First-principles data

We ran ωB97X-D3(BJ) on the gas-phase silylation MoH2(EtCp)2 + SiH4 → MoH(EtCp)2(SiH3) + H2 and found that its interatomic distance R(Mo-Si) of the newly created bond in the first product is 2.48 Å, its Mo-Si Mayer BO (bond formed, product 1) is 0.90, its q_Hirshfeld(Mo) in product 1 is 0.32 e, its newly formed H–H bond length in the second product is 0.76 Å and its bond order (Mayer) of the H-H bond created in the second product is 1.00.